First-principles data

Q: What does rev-vdW-DF2 give for the band of the bend of NH bonded to C and Hf (the lower in wavenumber of 2 such; one mode per cell) at the reacting site after the step O-HfCl3* + MeNH2 → O-HfCl2(NHMe)* + HCl (earlier: HfCl4 binds at O-H and loses Cl as HCl) on α-cristobalite SiO2(101) with 4.9 single silanols per nm² (1.6 nm² cell) (remark: not checked against measurements; the product may have lower forms; less sure, as it couples to atoms that were held)?
A: The out-of-plane IR intensity per cell is 23 km/mol.

Q: What does rev-vdW-DF2 give for the band of the O-H stretch of weakly hydrogen-bonded OH bonded to two Al (the higher in wavenumber of 2 such; one mode per cell) at the reacting site before the step O-SiMe3* + Al2Me6 → O-Al2Me5* + SiMe4 (earlier: SiMe3(NMe2) binds at O-H and loses NMe2 as HNMe2) on hydroxylated α-Al2O3(0001), with 15.3 bridging OH per nm² (1.4 nm² cell) (remark: not checked against measurements)?
A: The out-of-plane IR intensity per cell is 54 km/mol.

Q: What does GGA-PBEsol give for the band of the bend of OH bonded to two Zn (the lower in wavenumber of 2 such; one mode per cell) at the reacting site after the step O-H* + O-AlCl2* → (O)2AlCl* + HCl (earlier: AlCl3 monomer binds at O-H and loses Cl as HCl) on amorphous InGaZnO₄ with 6.9 OH/nm² (simulation cell of 1.2 nm²) (remark: not checked against measurements; one small patch, and a learned potential made the glass; other bonds also changed, which the equation doesn't show; the product may have lower forms)?
A: The out-of-plane IR intensity per cell is 0.4 km/mol.

Task: estimate the rev-vdW-DF2 result for the band of the rock of CH3 bonded to C (mixed with the symmetric N-C stretch of CH bonded to two C and N; the 4th highest in wavenumber of 5 such; one mode per cell) at the reacting site after the step SiH3(NiPr2) → SiH3* + NiPr2* on bare Ru(0001) (1.0 nm² cell) (remark: not checked against measurements; the product may have lower forms).
Answer: out-of-plane IR intensity per cell 1.1 km/mol

Task: estimate the rev-vdW-DF2 result for the band of the umbrella of CH3 bonded to Si (one mode per cell) at the reacting site after the step SiH3CH3(g) → SiH3* + CH3* (at the two atoms of one dimer (bare Si and bare Si)) on Si(001)-2×1 with all other surface sites capped by H (simulation cell of 2.4 nm²) (remark: not checked against measurements; the product may have lower forms).
Answer: out-of-plane IR intensity per cell 4.5 km/mol

Q: What does GGA-PBEsol give for the band of the O-H stretch of weakly hydrogen-bonded OH bonded to two Hf (one mode per cell) at the reacting site after the step O-H* + O-HfCl3* → (O)2HfCl2* + HCl (earlier: HfCl4 binds at O-H and loses Cl as HCl) on amorphous HfO₂ with 6.7 OH/nm² (simulation cell of 1.2 nm²) (remark: not checked against measurements; one small patch, and a learned potential made the glass; the product may have lower forms)?
A: The out-of-plane IR intensity per cell is 98 km/mol.

Q: What does rev-vdW-DF2 give for the band of the N-H stretch of hydrogen-bonded NH2 bonded to Hf and Si (the lower in wavenumber of 2 such; one mode per cell) at the reacting site after the step N-HfCl3* + NH3 → N-HfCl2(NH2)* + HCl (earlier: HfCl4 binds at N-H and loses Cl as HCl) on β-Si3N4(0001) with 6.0 NH2 and 6.0 NH per nm² (1.5 nm² cell) (remark: not checked against measurements; the product may have lower forms)?
A: The out-of-plane IR intensity per cell is 19 km/mol.

Q: What does rev-vdW-DF2 give for the band of the antisymmetric C-H stretch of CH3 bonded to Si (6 modes per cell) at the reacting site after the step SiMe3(NMe2) → SiMe3* + NMe2* on Mo(110), with half a layer of O in threefold hollows (2×1) (1.1 nm² cell) (remark: not checked against measurements; the product may have lower forms)?
A: The out-of-plane IR intensity per cell is 14 km/mol.